Simulation summary

compound & symmetry & case & functional & remark & density of states within about 0.2 eV of the Fermi energy [states/eV per atom] \\
\hline
orthorhombic Sn$_{4}$Pd & #68 & (001)-oriented surface, 6.5 Å thick & r2SCAN meta-GGA & doubtful & 0.480 \\